DFT results

At the DFT (PBEsol) level, tetragonal Dy2Ge2O7 shows a volume of 13.0 Å³/atom. At the r2SCAN meta-GGA level, ZrRaKSbO6 [P4/nmm, No. 129] shows a volume of 14.0 Å³/atom. According to r2SCAN+rVV10, ordered In2Se0.5S2.5 [Pmmn, No. 59] has a volume of 24.3 Å³/atom. According to r2SCAN+rVV10, InRb2AsTe [Pbcm, No. 57] has a volume of 38.6 Å³/atom. At the r2SCAN+rVV10 level, Ti3Hg2B4 [P-3m1] shows a volume of 12.1 Å³/atom. At the r2SCAN meta-GGA level, In3Nb6C4 [P-6m2, No. 187] shows a volume of 15.1 Å³/atom. According to r2SCAN meta-GGA, K8Zn8Mo12O49 [P1, No. 1] has a volume of 15.2 Å³/atom. According to r2SCAN meta-GGA, In2Tl2PtPd3Ba2 [Pm, No. 6] has a volume of 25.3 Å³/atom.